DFT results

At the r²SCAN level, the (1 1 0) facet of monoclinic SrLaO2(O2) in No. 8 (outermost layer La, subsurface O) shows a work function of 2.5 eV.

According to r²SCAN, the (10-14) facet of rhombohedral Hf2AlN in No. 166 (outermost layer Hf, subsurface AlN) has a work function of 3.9 eV.

At the r²SCAN level, the (11-20) surface of Nb2Ru in P-3m1 (ending in Nb2Ru over Nb2Ru) shows a work function of 4.4 eV.

At the r²SCAN level, the (100) surface of SrBe13 in Fm-3c (ending in 2 Be over 2 Be and 5 Be) shows a work function of 4.9 eV.

At the r²SCAN level, the (10-11) surface of Sc9Ga3O2 in P-3m1 (ending in Sc6O2 over Sc3Ga3) shows a work function of 3.4 eV.

At the r²SCAN level, the (100) surface of NdCoGe3 in I4mm (ending in NdCoGe3 over NdCoGe3) shows a work function of 4.1 eV.

At the r²SCAN level, the (1 0 0) facet of orthorhombic TbAl4 in No. 74 (outermost layer TbAl4, subsurface TbAl4) shows a work function of 4.0 eV.

At the r²SCAN level, the (01-12) surface of Y2Mg17 in R-3m (ending in half a plane of Mg over 3 Mg and 3 Mg) shows a work function of 3.6 eV.